First-principles data

[HSE06 on r2SCAN geometries] InGaZnO₄ quenched into the amorphous state at 3 K ps⁻¹, O atom (bonded to 4 In at 2.15 to 2.35 Å), defect-free quenched configuration #5 (remark: such values missed their lab check; a learned potential made the glass): ¹⁷O quadrupolar coupling constant C_Q = 3.18 MHz